Simulation summary

Compound	Symmetry	System	Functional	E$_g$ used (HSE06+SOC, < 0 for band overlap) [eV]
CaAl2Si2-type Cd$_2$BaAs$_2$	-	temperature: 300, bands: hse06, doping: 19	r²SCAN's bands fitted to HSE06's (with spin-orbit coupling)	0.88
Hg2W3MoSe6S2	P-3m1	temperature: 600, bands: hse06, doping: 19	r²SCAN's bands fitted to HSE06's (with spin-orbit coupling)	0.67
AgInS2	Pna21	temperature: 600, bands: hse06, doping: 19	r²SCAN's bands fitted to HSE06's (with spin-orbit coupling)	1.62
BiCuTeSe	R3m	temperature: 300, bands: hse06, doping: 20	r²SCAN's bands fitted to HSE06's (with spin-orbit coupling)	0.04
AuAt	No. 216	-	r²SCAN's bands fitted to HSE06's (with spin-orbit coupling)	-0.01
Ni$_2$Co$_3$Hf$_5$Li$_3$Ge$_5$	No. 5	temperature: 600, bands: hse06, doping: 21	r²SCAN's bands fitted to HSE06's (with spin-orbit coupling)	1.30
BiPd$_2$ScLaSb	No. 115	temperature: 300, bands: hse06, doping: 20	r²SCAN's bands fitted to HSE06's (with spin-orbit coupling)	0.16
arsenic telluride (As$_2$Te$_3$)	No. 14	temperature: 300, bands: hse06, doping: 19	r²SCAN's bands fitted to HSE06's (with spin-orbit coupling)	1.06